Sr2FeNbO6 [C2/m]
functional: HSE06
remark: not the ground state
smallest first-neighbour distance of iron: 2.015 angstrom
maximum first-shell bond length around iron: 2.016 angstrom

ferrocene (C<sub>10</sub>H<sub>10</sub>Fe) [P2<sub>1</sub>/c, #14]
functional: r2SCAN+D3(BJ)
smallest first-neighbour distance of iron: 2.031 angstrom
maximum first-shell bond length around iron: 2.036 angstrom

Fe<sub>6</sub>Si [R-3m, #166]
functional: PBEsol
remark: doubtful
smallest first-neighbour distance of iron: 2.386 angstrom

Fe<sub>3</sub>Pd<sub>3</sub>Pt<sub>2</sub>Ni<sub>2</sub> [Pm, #6]
functional: PBEsol
smallest first-neighbour distance of iron: 2.412 angstrom
maximum first-shell bond length around iron: 2.959 angstrom